When an In atom (with a share of the trapped electrons; neighbours O at 2.06, 2.42 and 2.43 Å; nearest metal Zn at 3.14 Å; 2.84 Å from the defect) at interstitial H (charge -1; as a hydroxyl; nearest metals In at 2.6 Å, In at 2.7 Å, Ga at 2.8 Å, In at 2.8 Å and In at 3.0 Å) in amorphous InGaZnO4 (cooled at 270 K/ps) is calculated with LAK ΔSCF on r²SCAN geometries (remark: not checked against measurements; a learned potential made the glass; metals trap two of the electrons, and in HSE06 such forms are almost never as stable as charge +1; includes a lasting rearrangement of the glass; without the cell's charged background, about 0.2 eV higher per unit of positive charge), the core-level In 3d binding-energy shift (relative to its element's mean in the defect-free film) is -0.42 eV.